Calculations on the solute element Bi at the (111)-oriented free surface of cubic copper [Fm-3m] (Bi adatom at an hcp hollow site on the terrace, unreconstructed vicinal (557) surface, A-type steps, terrace width 12.4 Å, one Bi per 7.6 Å of step length) with GGA-PBEsol yield a z − z(unrelaxed terrace) of 2.05 Å and a shortest Bi-Cu interatomic distance of 2.59 Å.